First-principles data

Crystal; System; Method; Magnitude of the transition state's imaginary frequency [cm-1]; N-H distance in the transition state (breaking bond) [Å]; Sn-O distance in the transition state (breaking bond) [Å]; O-H distance in the transition state (forming bond) [Å]; Sn-N distance in the transition state (forming bond) [Å]
gas-phase reaction Sn(dmamp)2 + NH3 → Sn(NH2)(dmamp) + Hdmamp; dmamp: 1-dimethylamino-2-methyl-2-propoxo; PBE0-D3(BJ); 666; 1.378; 2.356; 1.127; 2.246